{"formula": "a-InGaZnO4 model prepared by cooling at 3 K/ps", "case": "Ga atom (with a share of the trapped electrons; neighbours O at 1.88, 1.89 and 1.92 Å; nearest metal Ga at 2.60 Å; 1.68 Å from the defect) at an O vacancy holding one H (charge -1; as H on metal; the missing O was bonded to 1 In, 1 Ga and 2 Zn; nearest metals Ga at 1.2 Å, Ga at 1.7 Å, Ga at 2.8 Å, Zn at 3.0 Å and In at 3.3 Å)", "xc": "HSE06 on r2SCAN geometries", "remark": "such values missed their lab check; a learned potential made the glass; it may ionize in a larger cell; metals trap two of the electrons, and in HSE06 such forms are almost never as stable as charge +1", "nuclear quadrupole coupling constant C_Q of ⁷¹Ga [MHz]": -20.9, "η_Q": 0.51}